Simulation summary

We ran HSE06 hybrid DFT on interstitial Ni in wurtzite GaN [No. 186] and found that its nearest-neighbour Ni–N distance, charge state +2 is 2.04 angstrom, its nearest-neighbour Ni–N distance, charge state +1 is 1.91 angstrom and its nearest-neighbour Ni–N distance, charge state 0 is 1.91 angstrom.